compound, case, theory, remark, most stable defect charge state with the Fermi energy at the amorphous Al2O3 valence-band edge [e], "equilibrium defect charge in the n-type limit, EF = EC of amorphous Al2O3 [e]"
an O vacancy with 2 N in place of 2 O beside it near the interface of amorphous Al2O3 on amorphous SiO2, 0.6 Å into the amorphous Al2O3 from interface 1, HSE06, one site in one model; shallow levels aren't counted; involves a charge at which two N have bonded as N2 or its anion; the defect moves or rebonds away from this site; includes a wider rearrangement of the stack, 3, -2